Calculated properties

- SiC (space group P63mc, no. 186), F interstitial at the C-core 30° basal Shockley partial dislocation, 4H polytype, Burgers vector 1/3⟨1-100⟩, line along ⟨11-20⟩, glide plane (0001), core structure: glide set, with its core atoms paired along the line, one defect per 12.3 Å of line: r²SCAN distance from F to its nearest atom (at the core, charge -1) 1.88 Å, Löwdin charge of F (at the core, charge -1) -0.50 e, distance of its best site from the core's centre (charge -1) 0.1 Å, excess Voronoi volume of its best site in the clean core (charge -1) 2.8 %
- GaN (space group P63mc, no. 186), F_N at the perfect basal screw dislocation, Burgers vector 1/3⟨11-20⟩, line along ⟨11-20⟩, core structure: shuffle set, in the middle of a six-membered ring, one defect per 12.7 Å of line: r²SCAN distance from F to its nearest atom (in the bulk, charge +2) 2.19 Å, Löwdin charge of F (in the bulk, charge +2) -0.41 e